Calculated properties

Compound; System; Functional; Result
first transition state in the aqueous cleavage of the Si-Si bond of Si(OH)3-Si(OH)3 (a cluster model of silicon) by water; "3 further explicit waters, in pure water, associative path; at this point: Si-O forms and 2 H transfers"; ωB97M-V/SMD//B3LYP-D4; "Si-Si WBO (bond to leaving group) 0.79; intrinsic atomic orbital partial charge on the central silicon atom 1.44 e; IAO-derived partial atomic charge on the Si being displaced 1.42 e; Wiberg bond order of the Si–O bond being formed 0.47"
first transition state in the aqueous cleavage of the Si-Si bond of SiF-Si at a corner of a ten-atom cage cut from silicon and capped with H, as on a (111) face (a cluster model of silicon) by HF2⁻ with NH4⁺; "3 further explicit waters, etchant at 1 mol/L, its parts already together, associative path; at this point: Si-F forms and H transfer"; ωB97M-V/SMD//B3LYP-D4; "Si-Si WBO (bond to leaving group) 0.88; intrinsic atomic orbital partial charge on the central silicon atom 0.69 e; IAO-derived partial atomic charge on the Si being displaced 0.12 e; Wiberg bond order of the Si–F bond being formed 0.14"